DFT results

Compound, Space group, System, Functional, Remark, on-site force constant of H along the softest direction [eV/Å²], Middle eigenvalue of the on-site force-constant matrix of H [eV/Å²], on-site force constant of H along the stiffest direction [eV/Å²]
zinc-blende BP, -, "hydrogen-for-phosphorus substitution (H_P), -1 charge state, spin 1/2, H relaxed off-center", r2SCAN, -, 2.5, 2.8, 22.1
monoclinic ZrO2, P21/c, "H on O's site, threefold O site, charge -1", r2SCAN, sensitive to a small gap between the defect's levels, 1.1, 4.7, 7.5